DFT results

Crystal  Symmetry  Functional  Result
CsK3S2  I-42d  DFT-PBEsol  volume per atom 35 Å3/atom
AuZnAs  P63mc  DFT-r2SCAN  DOS within ~0.2 eV of EF 0.130 states/eV per atom; c11 129.1 GPa; c12 136.0 GPa; c13 45.19 GPa; c33 76.15 GPa; c44 17.09 GPa